DFT results

When an O atom (bonded to 2 In and 1 Ga; 3.20 Å from the defect) at an O vacancy holding one H (charge +1; as H on metal; the missing O was bonded to 3 In; nearest metals In at 2.0 Å, In at 2.2 Å, In at 2.3 Å, Ga at 3.2 Å and Zn at 3.6 Å) in reduced-density amorphous InGaZnO<sub>4</sub> (ρ = 4.75 g cm⁻³) is calculated with r2SCAN meta-GGA (remark: not checked against measurements; a learned potential made the glass; without the cell's charged background, about 0.2 eV higher per unit of positive charge; with the core hole its sign may differ), the ΔE<sub>B</sub>(O 1s, initial state) with respect to the pristine-film O average is -0.36 eV and the O 1s binding energy shift in the initial-state approximation, relative to the same atom without the defect is 0.19 eV.
We ran r2SCAN meta-GGA on an O atom (bonded to 3 Ga; 3.15 Å from the defect) at interstitial H (charge +1; as a hydroxyl; nearest metals Ga at 2.3 Å, Ga at 2.6 Å, Ga at 2.6 Å, Ga at 2.7 Å and Ga at 2.9 Å) in amorphous indium gallium oxide with an atomic In:Ga ratio of 1:5 (remark: not checked against measurements; a learned potential made the glass; without the cell's charged background, about 0.2 eV higher per unit of positive charge; with the core hole its sign may differ) and found that its ΔE<sub>B</sub>(O 1s, initial state) with respect to the pristine-film O average is 0.44 eV and its O 1s binding energy shift in the initial-state approximation, relative to the same atom without the defect is 0.56 eV.
When an O atom (bonded to 3 In and 1 Zn; 3.32 Å from the defect) at an O vacancy (charge 0; the missing O was bonded to 1 In and 3 Zn; nearest metals In at 1.5 Å, Zn at 1.7 Å, Zn at 2.4 Å, Zn at 2.4 Å and In at 3.4 Å) in amorphous indium zinc oxide with an atomic In:Zn ratio of 1:1 is calculated with r2SCAN meta-GGA (remark: not checked against measurements; a learned potential made the glass; with the core hole its sign may differ), the ΔE<sub>B</sub>(O 1s, initial state) with respect to the pristine-film O average is 0.39 eV and the O 1s binding energy shift in the initial-state approximation, relative to the same atom without the defect is 0.07 eV.
We ran r2SCAN meta-GGA on an O atom (bonded to 1 In and 3 Zn; 3.52 Å from the defect) at an O vacancy (charge +2; the missing O was bonded to 1 In and 3 Zn; nearest metals In at 2.0 Å, Zn at 2.4 Å, Zn at 2.4 Å, Zn at 2.5 Å and Zn at 3.1 Å) in amorphous oxide with a metal composition of In:Ga:Zn = 1:1:4 (remark: not checked against measurements; a learned potential made the glass; without the cell's charged background, about 0.2 eV higher per unit of positive charge; with the core hole its sign may differ) and found that its ΔE<sub>B</sub>(O 1s, initial state) with respect to the pristine-film O average is 1.13 eV and its O 1s binding energy shift in the initial-state approximation, relative to the same atom without the defect is 0.57 eV.
We ran r2SCAN meta-GGA on an O atom (bonded to 1 In, 1 Ga and 1 Zn; 3.36 Å from the defect) at interstitial H (charge -1; as H on metal; nearest metals Ga at 1.6 Å, Zn at 2.0 Å, Ga at 2.6 Å, Ga at 2.9 Å and Ga at 3.0 Å) in amorphous oxide with a metal composition of In:Ga:Zn = 1:3:2 (remark: not checked against measurements; a learned potential made the glass; usually not the lowest form at this charge; without the cell's charged background, about 0.2 eV higher per unit of positive charge; with the core hole its sign may differ) and found that its ΔE<sub>B</sub>(O 1s, initial state) with respect to the pristine-film O average is -0.23 eV and its O 1s binding energy shift in the initial-state approximation, relative to the same atom without the defect is -0.04 eV.
When an O atom (bonded to 3 In and 1 Zn; 3.15 Å from the defect) at an O vacancy (charge 0; the missing O was bonded to 2 In, 1 Ga and 1 Zn; nearest metals Ga at 1.6 Å, In at 1.7 Å, Zn at 2.1 Å, In at 2.5 Å and In at 3.5 Å) in amorphous oxide with a metal composition of In:Ga:Zn = 2:3:1 is calculated with r2SCAN meta-GGA (remark: not checked against measurements; a learned potential made the glass; with the core hole its sign may differ), the ΔE<sub>B</sub>(O 1s, initial state) with respect to the pristine-film O average is -0.24 eV and the O 1s binding energy shift in the initial-state approximation, relative to the same atom without the defect is -0.03 eV.
We ran r2SCAN meta-GGA on an O atom (bonded to 2 In and 1 Zn; 3.69 Å from the defect) at an O vacancy holding one H (charge -1; as H on metal; the missing O was bonded to 2 In and 2 Zn; nearest metals In at 1.7 Å, Zn at 1.9 Å, Zn at 2.0 Å, Zn at 2.6 Å and Zn at 3.3 Å) in amorphous oxide with a metal composition of In:Ga:Zn = 1:1:2 (remark: not checked against measurements; a learned potential made the glass; it may ionize in a larger cell; metals trap two of the electrons, and in HSE06 such forms are almost never as stable as charge +1; includes a lasting rearrangement of the glass; without the cell's charged background, about 0.2 eV higher per unit of positive charge; with the core hole its sign may differ) and found that its ΔE<sub>B</sub>(O 1s, initial state) with respect to the pristine-film O average is -0.20 eV and its O 1s binding energy shift in the initial-state approximation, relative to the same atom without the defect is -0.19 eV.
When an O atom (bonded to 1 In and 3 Zn; 3.59 Å from the defect) at an O vacancy (charge 0; the missing O was bonded to 1 In and 3 Zn; nearest metals In at 1.7 Å, Zn at 1.8 Å, Zn at 1.9 Å, Zn at 2.3 Å and Zn at 3.4 Å) in amorphous indium zinc oxide with an atomic In:Zn ratio of 1:3 is calculated with r2SCAN meta-GGA (remark: not checked against measurements; a learned potential made the glass; with the core hole its sign may differ), the ΔE<sub>B</sub>(O 1s, initial state) with respect to the pristine-film O average is -0.23 eV and the O 1s binding energy shift in the initial-state approximation, relative to the same atom without the defect is -0.03 eV.
We ran r2SCAN meta-GGA on an O atom (bonded to 3 In; 3.22 Å from the defect) at an O vacancy holding one H (charge -1; as H on metal; the missing O was bonded to 2 In and 1 Ga; nearest metals Ga at 1.9 Å, In at 2.2 Å, In at 2.5 Å, In at 3.5 Å and In at 3.7 Å) in amorphous oxide with a metal composition of In:Ga:Zn = 3:1:1 (remark: not checked against measurements; a learned potential made the glass; it may ionize in a larger cell; metals trap two of the electrons, and in HSE06 such forms are almost never as stable as charge +1; without the cell's charged background, about 0.2 eV higher per unit of positive charge; with the core hole its sign may differ) and found that its ΔE<sub>B</sub>(O 1s, initial state) with respect to the pristine-film O average is -0.25 eV and its O 1s binding energy shift in the initial-state approximation, relative to the same atom without the defect is -0.23 eV.
When an O atom (bonded to 2 Ga and 1 Zn; 3.03 Å from the defect) at an O vacancy (charge +2; the missing O was bonded to 1 Ga and 3 Zn; nearest metals Ga at 1.8 Å, Zn at 2.0 Å, Zn at 2.2 Å, Zn at 2.7 Å and In at 3.6 Å) in amorphous oxide with a metal composition of In:Ga:Zn = 2:1:2 is calculated with r2SCAN meta-GGA (remark: not checked against measurements; a learned potential made the glass; without the cell's charged background, about 0.2 eV higher per unit of positive charge; with the core hole its sign may differ), the ΔE<sub>B</sub>(O 1s, initial state) with respect to the pristine-film O average is -0.05 eV and the O 1s binding energy shift in the initial-state approximation, relative to the same atom without the defect is 0.04 eV.
When an O atom (bonded to 3 Ga; 2.66 Å from the defect) at an O vacancy holding one H (charge -1; as H on metal; the missing O was bonded to 4 Ga; nearest metals Ga at 1.2 Å, Ga at 1.5 Å, Ga at 3.2 Å, Ga at 3.4 Å and Ga at 3.4 Å) in amorphous form of Ga<sub>2</sub>O<sub>3</sub> is calculated with r2SCAN meta-GGA (remark: not checked against measurements; a learned potential made the glass; metals trap two of the electrons, and in HSE06 such forms are almost never as stable as charge +1; without the cell's charged background, about 0.2 eV higher per unit of positive charge; with the core hole its sign may differ), the ΔE<sub>B</sub>(O 1s, initial state) with respect to the pristine-film O average is 0.00 eV and the O 1s binding energy shift in the initial-state approximation, relative to the same atom without the defect is 0.16 eV.
We ran r2SCAN meta-GGA on an O atom (neighbours Zn at 1.89 Å (which has 4 O), Zn at 1.96 Å (5 O), In at 1.98 Å (5 O); 2.5 Å from the defect) at an O vacancy holding one H (charge -1; as H on metal; the missing O was bonded to 4 In; nearest metals Ga at 1.7 Å, In at 1.7 Å, In at 1.8 Å, In at 3.2 Å and Zn at 3.6 Å) in amorphous oxide with a metal composition of In:Ga:Zn = 4:1:1 (remark: not checked against measurements; a learned potential made the glass; it may ionize in a larger cell; metals trap two of the electrons, and in HSE06 such forms are almost never as stable as charge +1; without the cell's charged background, about 0.2 eV higher per unit of positive charge; with the core hole its sign may differ) and found that its ΔE<sub>B</sub>(O 1s, initial state) with respect to the pristine-film O average is -0.67 eV and its O 1s binding energy shift in the initial-state approximation, relative to the same atom without the defect is -0.72 eV.
We ran r2SCAN meta-GGA on an O atom (bonded to 1 Ga and 3 Zn; 3.86 Å from the defect) at an O vacancy holding one H (charge -1; as H on metal; the missing O was bonded to 1 In, 1 Ga and 1 Zn; nearest metals Ga at 2.1 Å, Zn at 2.3 Å, Zn at 3.1 Å, In at 3.4 Å and Zn at 3.5 Å) in amorphous oxide with a metal composition of In:Ga:Zn = 1:3:6 (remark: not checked against measurements; a learned potential made the glass; it may ionize in a larger cell; metals trap two of the electrons, and in HSE06 such forms are almost never as stable as charge +1; without the cell's charged background, about 0.2 eV higher per unit of positive charge; with the core hole its sign may differ) and found that its ΔE<sub>B</sub>(O 1s, initial state) with respect to the pristine-film O average is 0.49 eV and its O 1s binding energy shift in the initial-state approximation, relative to the same atom without the defect is 0.12 eV.
When an O atom (bonded to 2 In and 1 Ga; 3.55 Å from the defect) at an O vacancy (charge 0; the missing O was bonded to 3 In; nearest metals In at 1.8 Å, In at 2.2 Å, In at 2.3 Å, In at 2.8 Å and Ga at 3.8 Å) in amorphous In-Ga oxide (In:Ga = 3:1) is calculated with r2SCAN meta-GGA (remark: not checked against measurements; a learned potential made the glass; with the core hole its sign may differ), the ΔE<sub>B</sub>(O 1s, initial state) with respect to the pristine-film O average is 0.17 eV and the O 1s binding energy shift in the initial-state approximation, relative to the same atom without the defect is 0.09 eV.